Calculated properties

| Compound | Theory | Remark | Result |
|---|---|---|---|
| In2Ge2O7(010)/Sb2Te2Se(0001) junction | r2SCAN+rVV10 | - | interfacial work of separation 0.47 J/m2; shortest film–substrate distance 2.94 Å; dipole potential step across the interface 0.90 eV |
| Sn(100)/4H-structured SiC(11−20) stack | r2SCAN+rVV10 with HSE06 band edges | - | Ec − EF at the interface 1.48 eV |
| a-HfSiO4/crystalline Pd3W interface, with 4.5 interfacial O atoms per nm² | DFT (r2SCAN) | a learned potential made the glass | separated-electrode WF 5.814 eV; rigid work of separation 1.318 J/m2 |
| Mo3Nb on amorphous Al2O3 | DFT (r2SCAN) | a learned potential made the glass | separated-electrode WF 3.868 eV; rigid work of separation 2.482 J/m2 |